{"compound": "formation of the OAc⁻ fragment ion from gas-phase SiH3(OAc)⁻ by neutral loss of SiH3", "method": "ωB97M-V//ωB97X-D3(BJ)", "remark": "not checked against measurements; the ion is at best metastable", "energy of dissociation at 0 K [eV]": 1.16}
{"compound": "the gas-phase dissociation Rh(thd)(CO)2⁺ → Rh(CO)2⁺ + thd", "system": "thd: 2,2,6,6-tetramethyl-3,5-heptanedionato", "method": "ωB97M-V//ωB97X-D3(BJ)", "remark": "not checked against measurements; a ground state's spin is unsure", "energy of dissociation at 0 K [eV]": 4.05}